Simulation summary

B in place of one Cu atom 5.4 Å below the Cu(100) surface was studied in rev-vdW-DF2, where its vertical position of B above the clean surface's outermost atoms equals -5.39 Å, its B off-centering distance equals 0.36 Å, its r(B–nearest Cu) equals 2.27 Å, its net charge on boron (Bader partitioning) equals -0.27 e and its maximum relaxation distance of any host atom equals 0.15 Å. substitutional B at the Al site 2.7 Å below the Al-terminated γ-TiAl(110) surface (indices of the four-atom cell) was studied in rev-vdW-DF2, where its vertical position of B above the clean surface's outermost atoms equals -2.72 Å, its B off-centering distance equals 0.04 Å, its r(B–nearest Al) equals 2.58 Å, its r(B–nearest Ti) equals 2.67 Å, its net charge on boron (Bader partitioning) equals -1.45 e and its maximum relaxation distance of any host atom equals 0.16 Å. atomic boron incorporated interstitially in tetragonal MoSi2 just below its Si-terminated (112) facet (1.2 B atoms/nm², most stable site up to 2.15 Å deep) was studied in rev-vdW-DF2, where its vertical position of B above the clean surface's outermost atoms equals -0.95 Å, its r(B–nearest Si) equals 2.01 Å, its r(B–nearest Mo) equals 2.44 Å and its net charge on boron (Bader partitioning) equals -1.59 e. Within rev-vdW-DF2, Si/Ti-terminated Ti5Si3(0001) with one Ti atom 0.2 Å below the surface replaced by B (B relaxes off the site) is found to have a vertical position of B above the clean surface's outermost atoms of -1.20 Å, a B off-centering distance of 1.97 Å, a r(B–nearest Ti) of 2.17 Å, a r(B–nearest Si) of 2.22 Å, a net charge on boron (Bader partitioning) of -1.40 e and a maximum relaxation distance of any host atom of 0.78 Å. Si-terminated C54-TiSi2(111) with one outermost-layer Si atom replaced by B (axes a < b < c) was studied in rev-vdW-DF2 (remark: the clean surface is partly reconstructed), where its vertical position of B above the clean surface's outermost atoms equals -0.56 Å, its B off-centering distance equals 0.62 Å, its r(B–nearest Si) equals 1.95 Å, its r(B–nearest Ti) equals 2.36 Å, its net charge on boron (Bader partitioning) equals -1.53 e and its maximum relaxation distance of any host atom equals 0.15 Å. Within rev-vdW-DF2, boron replacing one tantalum atom 0.6 Å below the nitrogen-terminated (10-11) face of ε-phase TaN (B relaxes off the site) is found to have a vertical position of B above the clean surface's outermost atoms of -1.18 Å, a B off-centering distance of 1.11 Å, a r(B–nearest N) of 1.44 Å, a net charge on boron (Bader partitioning) of 1.16 e and a maximum relaxation distance of any host atom of 0.24 Å. B in place of one N atom 4.3 Å below the TiN(100) surface was studied in rev-vdW-DF2, where its vertical position of B above the clean surface's outermost atoms equals -4.26 Å, its B off-centering distance equals 0.03 Å, its r(B–nearest Ti) equals 2.12 Å, its net charge on boron (Bader partitioning) equals -1.54 e and its maximum relaxation distance of any host atom equals 0.07 Å. the B_Rh substitutional defect 3.3 Å beneath the Si-terminated MnP-type RhSi(011) surface (axes b < a < c, B relaxes off the site) was studied in rev-vdW-DF2, where its vertical position of B above the clean surface's outermost atoms equals -2.60 Å, its B off-centering distance equals 1.50 Å, its r(B–nearest Si) equals 2.08 Å, its r(B–nearest Rh) equals 2.09 Å, its net charge on boron (Bader partitioning) equals -0.75 e and its maximum relaxation distance of any host atom equals 0.29 Å.